{"formula": "Ti5Si3", "sg": "P63/mcm", "case": "jump of one host Ti atom into a neighboring Ti vacancy, 3.12 Å jump with fractional vector -0.08, 0.33, 0.25, from the 4d Ti site to the 6g Ti site", "xc": "LAK + a wind-force scattering model", "remark": "the same calculation in r2SCAN missed its lab check; may be far off, as the crystal has few carriers; its sign is often wrong in transition metals", "K (= Z*_w·ρ, j ∥ jump direction, negative along the electron flow) [μΩ·cm]": 104}
{"formula": "Au", "sg": "Fm-3m", "case": "jump of one solute Ta atom into a neighboring Au vacancy, 2.92 Å jump with fractional vector 0, 0.5, 0.5", "xc": "r²SCAN + a wind-force scattering model", "remark": "this method missed its lab check; may depend on the cell's size", "K (= Z*_w·ρ, j ∥ jump direction, negative along the electron flow) [μΩ·cm]": -691}
{"formula": "AlAu", "sg": "P21/m", "case": "jump of one host Au atom into a neighboring Au vacancy, 3.43 Å jump with fractional vector 0, -1, 0, from the 2e Au site whose nearest neighbor is Al at 2.61 Å to an equivalent one, cell with β = 92°", "xc": "r²SCAN + a wind-force scattering model", "remark": "this method missed its lab check; may depend on the cell's size", "K (= Z*_w·ρ, j ∥ jump direction, negative along the electron flow) [μΩ·cm]": -141}
{"formula": "Cu", "sg": "Fm-3m", "case": "jump of one solute Pt atom into a neighboring Cu vacancy, 2.53 Å jump with fractional vector 0, 0.5, 0.5", "xc": "PBEsol + a wind-force scattering model", "remark": "the same calculation in r2SCAN missed its lab check", "K (= Z*_w·ρ, j ∥ jump direction, negative along the electron flow) [μΩ·cm]": -217}